α-MgH₂(110) surface
functional: r²SCAN
E_vac − E_VBM: 6.25 eV

cubic BN(110) surface
functional: r²SCAN
E_vac − E_VBM: 6.08 eV

Pd2OCl2 in I41/amd, (110) surface
functional: r²SCAN
E_vac − E_VBM: 6.73 eV

SrLa₄Ti₄O₁₅(0001) surface in No. 150
functional: GGA-PBEsol
E_vac − E_VBM: 5.39 eV